Compound; Case; Theory; Remark; Result
a-In–Ga–Zn–O with cation ratio In:Ga:Zn = 3:1:1; "O atom (neighbours In at 2.01 Å (which has 4 O), In at 2.14 Å (5 O), In at 2.24 Å (6 O); 2.52 Å from the defect) at an O vacancy (charge 0; the missing O was bonded to 2 In and 1 Ga; nearest metals In at 1.6 Å, Ga at 1.7 Å, In at 2.2 Å, In at 3.1 Å and Zn at 3.5 Å), 1 eV broadening, energies calibrated against the measured ZnO peak"; LAK with a full core hole on r2SCAN geometries; "such values missed their lab check; a learned potential made the glass"; "onset of the O K-edge absorption (where the cross-section reaches 0.25 Mb) 530.83 eV; centroid of the O K-edge absorption (over 528 to 548 eV) 538.17 eV; peak energy of the O K-edge absorption (1st of 3 peaks) 533.4 eV; peak energy of the O K-edge absorption (2nd of 3 peaks) 539.8 eV; peak energy of the O K-edge absorption (3rd of 3 peaks) 546.5 eV"
the gas-phase dissociative electron attachment e⁻ + Te(NH2)(NHtBu) → Te(NHtBu)⁻ + NH2; -; CCSD(T)//ωB97X-D3(BJ); not checked against measurements; thermochemical threshold energy at 0 K 0.63 eV
H/Ge(110) at a coverage of one H on every top-layer Ge atom; etch step (*Ge)(*GeH)2Ge• + NF3(g) → (*Ge)(*GeH)2GeF + NF2(g) (the dangling bond taking F from NF3), 1.36 nm² supercell; HSE06-D3(BJ)//r2SCAN+rVV10; its k-points omit Γ, so the gap may be too wide; "calculated gap of the thin slab with its surface states (before the step) 1.15 eV; highest occupied level of the slab (before the step, relative to vacuum) -5.03 eV; lowest unoccupied level of the slab (before the step, relative to vacuum) -3.88 eV; calculated gap of the thin slab with its surface states (at the transition state) 1.12 eV; calculated gap of the thin slab with its surface states (after the step, with any gaseous product gone) 2.47 eV; highest occupied level of the slab (after the step, with any gaseous product gone, relative to vacuum) -5.36 eV"
amorphous GaZnO_x (Ga/Zn = 2/1); "Ga atom (with a share of the trapped electrons; neighbours O at 1.86, 1.88 and 2.03 Å; nearest metal Ga at 2.72 Å; 1.51 Å from the defect) at an O vacancy (charge 0; the missing O was bonded to 2 Ga and 1 Zn; nearest metals Ga at 1.5 Å, Ga at 1.7 Å, Zn at 2.6 Å, Zn at 3.2 Å and Ga at 3.6 Å)"; HSE06 ΔSCF on r2SCAN geometries; "not checked against measurements; a learned potential made the glass"; core-level Ga 2p binding-energy shift (relative to its element's mean in the defect-free film) -0.15 eV
(01-12) surface of α-AlF3 at its hexacoordinate site; reaction Al(SCH3)2* + F* → Al vacancy + AlF(SCH3)2(g) at a top Al atom (originally bonded to 6 F), surface unit cell of 1.92 nm²; ωB97M-V//r2SCAN+rVV10; not checked against measurements; desorption energy of the etch product 5.58 eV
Si solute at the fcc Al Σ5 (001) twist grain boundary; one solute per 0.80 nm² of GB, occupying the Al site that is most compressed; r2SCAN; this method missed its lab check; segregation energy from a substitutional site in bulk Al (negative if bound) -0.03 eV
amorphous In-Ga-Zn oxide (In:Ga:Zn = 1:3:6); Zn atom (bonded to 4 O at 1.89 to 2.03 Å), defect-free, quenched sample 7; HSE06 on r2SCAN geometries; "such values missed their lab check; a learned potential made the glass"; quadrupole coupling C_Q of ⁶⁷Zn -19.8 MHz
initially bare Au(100), after adsorbing 5.9 I per nm²; 1.34 nm² cell; r2SCAN+rVV10; -; "mean Bader charge (added I bonded to 2 Au) -0.11 e; mean I-Au bond length (added I bonded to 2 Au) 2.735 Å"
an O vacancy with added H near the interface of amorphous HfO2 on amorphous SiO2; 5.5 Å into the amorphous SiO2 from interface 1; HSE06; one site in one model; "net spin moment (charge state 0) 1 μB; length of the H atom's shortest bond, to Si (charge state 0) 1.475 Å; intrinsic atomic orbital (IAO) charge of the H atom (charge state 0) -0.17 e; largest Hirshfeld spin of one atom, on Si (charge state 0) 0.45 μB"
the aqueous cleavage of the Ge-O bond of Ge(OH)3-OGe(OH)3 (a cluster model of GeO2) by HF2⁻; 2 further explicit waters, etchant at 1 mol/L, associative path; LC-ωPBE-D3(BJ)/SMD//B3LYP-D4; this method missed its lab check; "Gibbs energy of the reactant complex relative to the separated reactants (25 °C) 1.5 kJ/mol; Gibbs energy of the first transition state relative to the separated reactants (Ge-F forms and H transfer, 25 °C) 15.4 kJ/mol; Gibbs energy of the intermediate relative to the separated reactants (adduct, 25 °C) 9.1 kJ/mol; Gibbs energy of the second transition state relative to the separated reactants (Ge-O breaks and H transfer, 25 °C) 20.0 kJ/mol; Gibbs energy of the product complex relative to the separated reactants (25 °C) -13.7 kJ/mol"
baddeleyite-type hafnia; oxygen-site tellurium, charge -1, spin 1/2, on the O site with 3 Hf at a mean 2.08 Å, about C1 symmetry, nucleus: Hf with 7 O at 2.05 to 2.28 Å, 5.45 Å from the atom with the most spin; HSE06; -; "net spin on the atom (in its Voronoi cell) 0.005 electrons; net d spin on the atom (in its PAW sphere) 0.004 electrons"
the reaction CH3CCH3* → CH3CCH2* + H* on Mo/Si-terminated tetragonal MoSi2(110); -; rev-vdW-DF2; not checked against measurements; reaction energy (each species adsorbed separately) -0.03 eV
magnesium segregated at the Ru(0001)∥O-terminated α-quartz SiO2(0001) coincidence interface; 0.82 nm² of interface per solute atom, surface cell ratio 13:4, relative rotation 13.9°, residual SiO2 strain -0.9% / -0.9%; PBEsol; "not checked against measurements; an idealized interface, with no sites tried inside the SiO2; a lower, rearranged form isn't counted"; segregation energy from a substitutional site in bulk Ru (negative if bound) (most stable site) -3.35 eV
second intermediate in the aqueous cleavage of the Ti-O bond of TiF3-OSi(OH)3 (a cluster model of a silicate of Ti) by HCl; "3 further explicit waters, etchant at 1 mol/L, its parts already together, a path on which the metal first binds the new group; at this point: with the bond whole and a new group other than water on the metal"; B3LYP-D4/C-PCM; -; "Ti-O distance (bond to the leaving group) 2.141 Å; Ti-Cl distance (new bond) 2.287 Å; angle between the new bond and the bond to the leaving group 90 degrees"
amorphous InGaZnO4 with 6.9 OH per nm²; "band of the O-H stretch of OH bonded to In and Zr (mixed with the O-H stretch of OH bonded to Ga; one mode per cell) at the reacting site after the step O-ZrCl3* + H2O → O-ZrCl2(OH)* + HCl (earlier: ZrCl4 binds at O-H and loses Cl as HCl), 1.2 nm² cell"; PBEsol; "one small patch, and a learned potential made the glass; other bonds also changed, which the equation doesn't show; the product may have lower forms"; mean length of the stretching bonds 0.972 Å
the reaction CH3CH(CH3)OH* → CH3CH(CH3)O* + H* on Mo(110) precovered with 8.0 Cl per nm²; 1.12 nm² cell; RPBE//rev-vdW-DF2; "the layer rearranges into a higher form than its reference, and a lower one may exist; the reactant is unbound in this method, so this means little"; activation barrier from the adsorbed reactant 0.97 eV
crystalline InGaZnO4 (R3m) at a substitutional Br doping level of 3.1×10²¹/cm³ (O-site fraction 6.25%); layered host with Ga and Zn in separate planes, neutral periodic dopants, site surrounded by 1 Ga and 3 Zn, undoped r2SCAN lattice kept, Wyckoff site symmetry 3m, no SOC; r2SCAN; not checked against measurements; calculated band gap of the undoped host 1.748 eV
gaseous disilazane; -; binary-encounter-Bethe (BEB) theory on G0W0 levels//ωB97X-D3(BJ); not checked against measurements; electron energy at the peak of the ionization cross section 65 eV
amorphous SiO2 with 4.1 OH/nm²; those unreacted O-H bonds that were held in place (1 per cell) around the step (O)2Hf(NEtMe)2* + H2O → (O)2Hf(NEtMe)(OH)* + HNEtMe (earlier: Hf(NEtMe)4 binds at O-H and loses NEtMe as HNEtMe, then the grafted group loses NEtMe as HNEtMe to another O-H), 1.5 nm² supercell; finite-field PBEsol; "not checked against measurements; one small patch, and a learned potential made the glass; each bond is taken as a local mode"; summed infrared intensity of their stretches (before the step, field normal to the surface) 1 km/mol
beta-silicon nitride; silicon-on-nitrogen antisite defect neighboring silicon-site titanium, charge +2, spin 3/2, on the N site with 3 Si at a mean 1.74 Å, about Cs symmetry, nucleus: Si with 4 N at 1.71 to 1.78 Å, 3.09 Å from the atom with the most spin, mean of 2 alike; PBEsol on HSE06 geometries; the ground state is unsure; net spin on the atom (in its Voronoi cell) 0.012 electrons
gas-phase dissociative electron attachment e⁻ + Pd(MeCp)(allyl) → Pd(MeCp) + allyl⁻; -; ωB97M-V//ωB97X-D3(BJ); not checked against measurements; thermochemical threshold energy at 0 K 2.33 eV
bcc tungsten; migration of the Ni_W–Vac_W pair, path: the lowest for long-range travel; PBEsol; this method missed its lab check; "migration volume (positive if pressure raises the barrier) 0.0 Å³; slope of the migration barrier with tensile biaxial strain in the (110) plane (minimum over orientations) -55 meV/%; slope of the migration barrier with tensile biaxial strain in the (110) plane (maximum over orientations) 43 meV/%; slope of the migration barrier with tensile strain under uniaxial stress along [100] (minimum over orientations) -11 meV/%; slope of the migration barrier with tensile strain under uniaxial stress along [100] (maximum over orientations) 6 meV/%"
crystalline InGaZnO4 (R3m) at a substitutional Lu doping level of 1.4×10²¹/cm³ (Zn-site fraction 11.1%); non-SOC calculation, crystal with distinct Ga and Zn layers, ordered array of charge-neutral dopants, undoped lattice constants from r2SCAN; LAK on r2SCAN geometries; not checked against measurements; "Fermi level above the conduction band edge (undoped host with as many electrons in rigid bands) 1.309 eV; density of states at the Fermi level (undoped host with as many electrons in rigid bands) 2.1e+21 per eV per cm³"
AlCl3 adsorbed on (110)-oriented RhAl with Al/Rh termination after predeposition of 15.8 Rh atoms/nm²; 1.01 nm² surface supercell; rev-vdW-DF2; an adsorbed state may be short-lived; "net Bader charge on the adsorbate 0.22 e; work function change on adsorption 0.07 eV; highest harmonic wavenumber of the adsorbate 451 cm-1"